hexagonal CsCdBr₃ by r2SCAN+rVV10 → EFG Vzz (Cs) 3.03 ×10²¹ V/m², asymmetry parameter of the electric field gradient at Cs 0.00, Cs quadrupolar coupling magnitude 0.251 MHz, highest-frequency Cs NQR line 0.054 MHz, EFG Vzz (Cd) -0.28 ×10²¹ V/m², asymmetry parameter of the electric field gradient at Cd 0.00
monoclinic BaFe₂F₈ (space group C2) by r2SCAN+U → EFG Vzz (Ba) 1.10 ×10²¹ V/m², asymmetry parameter of the electric field gradient at Ba 0.63, Ba quadrupolar coupling magnitude 6.25 MHz, highest-frequency Ba NQR line 3.32 MHz, EFG Vzz (Fe) 2.71 ×10²¹ V/m², asymmetry parameter of the electric field gradient at Fe 0.52
orthorhombic WCoSi (space group Pnma) by r²SCAN → EFG Vzz (Si) -0.65 ×10²¹ V/m², asymmetry parameter of the electric field gradient at Si 0.38
CaPb2Sn3Se6 (space group C2/m) by r2SCAN+rVV10 → EFG Vzz (Ca) -0.59 ×10²¹ V/m², asymmetry parameter of the electric field gradient at Ca 0.33, Ca quadrupolar coupling magnitude 0.587 MHz, highest-frequency Ca NQR line 0.124 MHz, EFG Vzz (Pb) 3.58 ×10²¹ V/m², asymmetry parameter of the electric field gradient at Pb 0.29